First-principles data

| formula | symmetry | case | experimental value | functional | remark | result |
|---|---|---|---|---|---|---|
| MgMnRu4Ga2 | P4/mmm, no. 123 | P4/mmm site ordering, fraction of unlike pairs = 100% | - | PET-OMat-S (machine-learned potential) | - | atomic volume 13.9 Å3/atom |
| Sr2AuO2I | R-3m, no. 166 | - | - | r2SCAN meta-GGA | - | C33 83.14 GPa; C44 13.50 GPa; Poisson's ratio (Voigt–Reuss–Hill average) 0.335; longitudinal wave velocity of the polycrystalline aggregate 3.530 km/s; isotropic aggregate V_S 1.757 km/s; Debye temperature Θ_D from the average sound velocity 200.8 K |
| MnNiSeS | Pmm2, no. 25 | uniaxially strained by -1% along [010] | - | r2SCAN+rVV10 | - | lattice parameter a 3.608 Å; unit-cell edge length b 3.587 Å; cell length c 5.276 Å; density 5.464 g/cm3; avg. NN distance r_NN 2.206 Å; shortest Ni–neighbor distance in the first coordination shell 2.170 Å |
| krypton difluoride (KrF2) | Fm-3m, no. 225 | - | - | TASK | - | density of states within about 0.2 eV of the Fermi energy 3.015 states/eV per atom; mean Fermi velocity ⟨v_F⟩ 0.915 10⁵ m/s |
| GaAlO3 | P2/m, no. 10 | - | - | DFT (PBEsol) | doubtful | hole effective mass (harmonic mean over directions) 2.255 m_e |
| Te2O2SeS | Pm, no. 6 | - | - | r2SCAN meta-GGA | doubtful: it includes the strain energy of another functional's geometry | ΔH_f -0.48 eV per atom |
| NaHgSe | C2/m, no. 12 | - | - | WC | - | atomic volume 27.4 Å3/atom |
| iron digermanide (FeGe2) | P4/mmm, no. 123 | magnetic moments reversed on every other (100) plane | FeGe2 (I4/mcm): ordered moment = 1 μB (for Fe, 4.2 K, approximate) | DFT (PBEsol) | - | density of states within about 0.4 eV of the Fermi energy 0.568 states/eV per atom; maximum local spin moment 0.128 Bohr magnetons; E − E_FM (reference started ferromagnetic) 2.51 meV per Fe atom |
| VNb2Si2C5 | P3m1 | - | - | PET-OMat-S (machine-learned potential) | without LO-TO splitting | highest phonon wavenumber at q = 0 (without LO–TO splitting) 740 cm^-1 |
| P2S2Se | R-3m, no. 166 | - | - | DFT-LDA | doubtful: the gap is so narrow that the bands may be inverted | conduction-band effective mass 0.12 m_e |
| PtPd3Ge2 | P-6m2, no. 187 | - | - | PET-OMat-S (machine-learned potential) | - | C44 40.44 GPa; Poisson's ratio (Voigt–Reuss–Hill average) 0.423; longitudinal wave velocity of the polycrystalline aggregate 4.030 km/s; isotropic aggregate V_S 1.474 km/s; Debye temperature Θ_D from the average sound velocity 199.9 K |
| Pd5GaP | P4/mmm, no. 123 | - | - | PBEsol+DMFT | - | largest long-lived d-shell local moment in the paramagnetic state 0.009 Bohr magnetons; max. instantaneous d moment 0.753 Bohr magnetons; quasiparticle mass enhancement 1/Z 1.033 |